Computed values

[HSE06] Ga2Al5P7 [No. 160]: energy of formation = -0.67 eV per atom
[SevenNet-0 (machine-learned potential)] NiZn7 [Fm-3m]: energy of formation = -0.09 eV per atom
[mBEEF] C6H28N6S6Sn2 [No. 2] (remark: doubtful: it includes the strain energy of another functional's geometry): energy of formation = -0.27 eV per atom
[PBEsol] Gd2CN2O2 [No. 164]: energy of formation = -2.23 eV per atom
[PBEsol] ordered Ba0.25Ca0.75O3 [No. 5]: energy of formation = -1.52 eV per atom
[rSCAN] Co2PtNiSi2 [No. 115]: energy of formation = -0.36 eV per atom
[PBEsol] CrCo2 [Pnma]: energy of formation = -0.03 eV per atom
[PET-OMat-S (machine-learned potential)] Ti2Al3Pt3 [No. 166]: energy of formation = -0.73 eV per atom
[HSE06] Mo2Pd2GeSi [No. 26]: energy of formation = -0.31 eV per atom
[PET-OMat-S (machine-learned potential)] TiTa4Fe5 [P4/mmm]: energy of formation = -0.21 eV per atom
[HSE06] TiCuSiP [No. 129] (remark: doubtful: it includes the strain energy of another functional's geometry): energy of formation = -0.63 eV per atom
[HSE06+D3(BJ)] Ag2SnCl6 [No. 148]: energy of formation = -0.89 eV per atom